4H-carborundum, arsenic at an interstitial site, 4H polytype, charge +5, no free-carrier scattering, 1e20 defects/cm³, averaged over directions
functional: HSE06 (partly with r2SCAN force constants) + T-matrix and Boltzmann transport
remark: the same calculation in r2SCAN missed its lab check on dopants that give free carriers; the defect's scattering is probably a little low; from a small supercell, whose images affect the defect strongly
κ_lat(200 K): 292 W/mK
κ_lat(400 K): 129 W/mK
κ_lat(600 K): 89.1 W/mK

loss of one H atom from adsorbed RhH(CO)₄ to the Rh(111) surface, leaving Rh(CO)₄* and H*, at a CO precoverage of 6.0 per nm², 1.01 nm² cell
functional: rev-vdW-DF2
remark: this method missed its lab check on clean surfaces' barriers; a ligand is bound by another atom than usual; an adsorbed state may be short-lived; it may split as it lands; the layer rearranges into a higher form than its reference, and a lower one may exist
forward activation barrier from the adsorbed reactant: 0.21 eV

polar orthorhombic (Pca21) ZrO2 with Se on 3.12% of the anion sites, stress-free, Zr32O62Se2 cell, single domain, axis 1 the long one and 3 along the polarization as counted from fluorite
functional: HSE06
remark: not checked against measurements
C44: 60 GPa
C55: 79 GPa
C66: 116 GPa

a-In–Ga–Zn–O with cation ratio In:Ga:Zn = 3:1:1, In atom (bonded to 5 O; 2.29 Å from the defect) at an O vacancy holding one H (charge +1; as H on metal; the missing O was bonded to 4 In; nearest metals In at 2.1 Å, In at 2.3 Å, In at 2.3 Å, In at 2.5 Å and In at 3.1 Å)
functional: HSE06 on r2SCAN geometries
remark: such values missed their lab check, which had only other elements; a learned potential made the glass
¹¹⁵In C_Q: -315 MHz

amorphous SiO₂ surface with 4.1 fluorine atoms per square nanometer, etch step (*O)SiF3 + HF(g) + H2O(g) → *OH + H2O(g) + SiF4(g) (HF breaking the last Si-O back bond, with H2O as the proton's relay; once the site has reacted with 1 HF), at the Si that starts bonded to F at 1.56, F at 1.57, F at 1.57 and O at 1.61 Å, whose 1.61 Å bond breaks, 1.45 nm² cell
functional: r2SCAN+rVV10
remark: one patch of a glass that a learned potential made; one site of one small amorphous model; the saddle may be that of another motion; the surface is metastable, as it has a lower form
Si-F distance at the transition state (a bond that the reaction forms): 1.65 Å
O···H distance in the TS, shorter of the two bonds that form: 0.97 Å
O-H bond length at the saddle point, longer of two new bonds: 1.08 Å
fluorine–hydrogen separation in the transition state for the bond that breaks: 1.93 Å
oxygen–hydrogen separation in the transition state for the bond that breaks: 1.39 Å
silicon–oxygen separation in the transition state for the bond that breaks: 1.85 Å

a-HfO₂ (6.7 OH/nm²), surface Hf atom (bonded to 6 O, and to O of the adsorbate; 3.0 Å below the adsorbate-free surface's top heavy atom) beside the adsorbed product of the step O-AlMe2* + H2O → O-AlMe(OH)* + CH4 (earlier: AlMe3 monomer binds at O-H and loses Me as CH4), coverage 0.84 per nm²
functional: HSE06 ΔSCF on r2SCAN+rVV10 geometries
remark: its lab check passed, but had no case like this; one small patch, and a learned potential made the glass; the product may have lower forms; less sure for a transition metal in a compound
Hf 4f7/2 core-level shift with respect to the substrate line: 0.52 eV

m-phase HfO₂(010) film between TiN(001) contacts with 3.7 added oxygen atoms per square nanometer, O atom (bonded to 3 Hf at 2.01 to 2.16 Å; 2.7 Å from the defect's centre; 4.1 Å into the monoclinic HfO2(010) from the electrode's outer plane) at H on O's site (2.0 Å into the monoclinic HfO2(010) from the electrode's outer plane) in a stack
functional: r2SCAN ΔSCF
remark: atoms' shifts narrowly missed their lab check; one small model of the interface; the oxide's binding energies are probably too high
O 1s CEBE (zero at EF, scale calibrated to one measured line): 530.78 eV

O diffusion along the Σ7 (321)[-111] symmetric tilt grain boundary in bcc Mo
functional: PBEsol
remark: the same calculation in r2SCAN missed its lab check
oxygen interstitial migration energy in the [1̄11] direction: 0.48 eV
oxygen interstitial migration energy in the [14̄5] direction: 2.52 eV

a-In–Ga–Zn–O with cation ratio In:Ga:Zn = 2:1:3, O atom (bonded to 1 Ga and 2 Zn; 2.84 Å from the defect) at an O vacancy holding one H (charge +1; as H on metal; the missing O was bonded to 1 In, 1 Ga and 1 Zn; nearest metals Zn at 1.9 Å, In at 2.2 Å, In at 3.0 Å, Zn at 3.1 Å and Zn at 3.1 Å)
functional: r²SCAN
remark: not checked against measurements; a learned potential made the glass; includes a lasting rearrangement of the glass; without the cell's charged background, about 0.2 eV higher per unit of positive charge; with the core hole its sign may differ
initial-state ΔBE(O 1s) vs. the O mean in the defect-free film: -0.13 eV
change in the atom's initial-state O 1s binding energy on introducing the defect: -0.03 eV

a-In–Ga–Zn–O with cation ratio In:Ga:Zn = 1:3:6, Zn atom (neighbours O at 1.89, 1.95 and 2.02 Å; H at 1.71 Å; nearest metal Zn at 2.86 Å; 1.71 Å from the defect) at interstitial H (charge -1; as H on metal; nearest metals Zn at 1.7 Å, Zn at 1.8 Å, Zn at 1.9 Å, Zn at 2.4 Å and Ga at 3.1 Å)
functional: HSE06 on r2SCAN geometries
remark: such values missed their lab check; a learned potential made the glass; usually not the lowest form at this charge; includes a lasting rearrangement of the glass; the sign means little, as η is near 1
nuclear quadrupole coupling constant C_Q of ⁶⁷Zn: -27.9 MHz
quadrupole asymmetry parameter η: 0.96

a-InGaZnO₄ with 6.9 OH/nm², reaction O-MoF5* + H2O → O-MoF4(OH)* + HF (co-reactant's ligand exchange; following O-H* + MoF6 → O-MoF5* + HF; the grafted Mo is bonded to one O and one OH of the surface), 1.16 nm² cell
functional: transition-state theory on r2SCAN+rVV10
remark: this method missed its lab check on barriers; a higher saddle may lie on the way; one patch of a glass that a learned potential made; the products lie above the transition state; the saddle may be that of another motion
base-10 logarithm of the rate constant (s⁻¹) at 400 °C, with the adsorbed state as the initial state: 8.0

reaction Ru(PhEt)* + O* → Ru(cyclo[C(CHCH3)CHCHCHCHCH])* + OH* on Ru(10-11), PhEt: ethylbenzene
functional: harmonic transition-state theory on optB88-vdW//rev-vdW-DF2
remark: the same calculation in rev-vdW-DF2 missed its lab check on barriers; an adsorbate's ring lies on the surface, and has nearly left its metal; the barrier may be too low, as DFT didn't follow the whole path
log10 of the reverse rate constant in s⁻¹ at 300 °C, per site at unit coverages: 2.1